[GW (G0W0 from PBE)] cubic GaN: computed E_gap = 2.59 eV [observed: band gap 3.3 eV (zincblende, 0 K, direct)]
[PW91] Mn6FeNi7 (P4/mmm), -4.5% biaxial strain in the (001) plane: computed E_gap = 0.00 eV
[DFT (PBEsol)] cubic BaTiO₃ (Pm3̄m): computed E_gap = 1.81 eV [observed: band gap 3.41 eV (thermal gap from high-temperature equilibrium conductivity (above 600 C), conductivity minimum vs PO2)]
[DFT (PBEsol)] Ti₂CoAl (P4/mmm): computed E_gap = 0.00 eV